DFT results

[LDA] bcc potassium(110) slab, 7.4-Å-thick slab (remark: doubtful: it includes the strain energy of another functional's geometry): surface energy γ = 0.1 J/m²; vs expt.: K (bcc, Im-3m): mean surface energy = 0.149 J/m²
[r2SCAN+D4] CuAg3Br4 in P-43m: linear birefringence (e-ray index minus o-ray index) = 0.000
[PBE] GeCrTe3, isolated sheet: unit cell dimension a = 6.892 Å, average nearest-neighbour interatomic distance = 2.612 Å, height difference Δz between the highest and lowest atoms = 3.445 Å, average nearest-neighbor distance around Cr (CN = 6) = 2.772 Å
[PBE] wolframite-type manganese molybdate in P2/c, monoclinic, In_Mn, substituted fraction x = 1/4 (remark: not the ground state; doubtful: it includes the strain energy of another functional's geometry): substitution energy = 0.8 eV
[BLYP] intermetallic Cu3Sn(0001) slab in P63/mmc, hexagonal, 4.2-Å-thick slab (remark: doubtful: the k-mesh, or the interpolation on it, may be too coarse): electron work function = 4.1 eV
[SevenNet-l3i5 (machine-learned potential)] zinc-blende AlP in F-43m, S substituting for P, 1 in 16: substitution energy = -0.6 eV
[PBE] β-tin-type indium antimonide in I-4m2, tetragonal: unit cell dimension a = 5.923 Å, unit-cell edge length c = 3.231 Å, density ρ = 6.930 g/cm^3, average nearest-neighbour interatomic distance = 3.070 Å, shortest interatomic contact = 3.070 Å; vs expt.: InSb (cubic -43m, F-43m): density = 5770 kg/m³, or 5.77 g/cm³
[rev-vdW-DF2] GeBiSb3Te7 in P3m1, trigonal: c33 = 45.44 GPa, c44 = 31.94 GPa
[PBE] WMoGeSi3 in Amm2 (remark: doubtful): average DOS within approximately ±0.2 eV of the Fermi level = 0.113 states/eV per atom
[PBE0] Na5ReO6 in C2/m: calculated E_gap = 4.3 eV
[r²SCAN] ordered SnSe0.5Te0.5(11-20) slab in R-3m, rhombohedral, 6.5-Å-thick slab: surface energy γ = 0.5 J/m²
[PET-OMAD-S (machine-learned potential)] β-platinum(II) iodide(010) slab, 12.8-Å-thick slab: surface energy γ = 0.4 J/m²